Simulation summary

With hybrid DFT (HSE06), we obtain for N_O near the a-Al₂O₃/a-InGaZnO₄ interface (6.6 Å into the amorphous InGaZnO4 from interface 2) (remark: one site in one model; a metastable level; the glass itself may hold the carrier; includes a wider rearrangement of the stack; an unsure charge correction; this method missed its lab check) a (+5/+4) charge transition level above the VBM of amorphous InGaZnO₄ of 2.35 eV. With hybrid DFT (HSE06), we obtain for zinc substituting for silicon near the interface of amorphous SiO₂ on amorphous InGaZnO₄, model 2 (1.6 Å into the amorphous SiO2 from interface 2, at a site bonded to 4 O) (remark: one site in one model; includes a wider rearrangement of the stack; involves a charge at which the stack's own anions bond to each other; not converged with the cell's size; this method missed its lab check) a (+2/+1) charge transition level above the VBM of amorphous InGaZnO₄ of 0.56 eV, an E_C − E_t (+2/+1, a-InGaZnO₄) of 2.06 eV, a (+2/+1) charge transition level above the VBM of amorphous SiO₂ of 1.38 eV, an E_C − E_t (+2/+1, a-SiO₂) of 6.09 eV, a (+1/-2) charge transition level above the VBM of amorphous InGaZnO₄ of 1.36 eV and an E_C − E_t (+1/-2, a-InGaZnO₄) of 1.27 eV.